DFT results

Ag on Zn's site next to N on O's site in wurtzite ZnO [P63mc] (charge +2, spin 1, about Cs symmetry, nucleus: Zn with 4 O at 1.92 to 2.11 Å, 2.89 Å from the atom with the most spin, mean of 2 alike) was studied in HSE (remark: the isotropic part lacks core polarization), where its ⁶⁷Zn Fermi contact parameter a equals 4.51 MHz and its axial hyperfine parameter b(⁶⁷Zn) (where A∥ = a + 2b) equals 1.06 MHz.